Simulation summary

B1 indium nitride (initial structure: rock salt) was studied in PBE+D3 (remark: doubtful: it includes the strain energy of another functional's geometry), where its energy of formation equals 0.2 eV per atom. Measurements on InN (P63mc) find a formation enthalpy of -4.8 kcal/mol, or -0.104 eV/atom (298 K).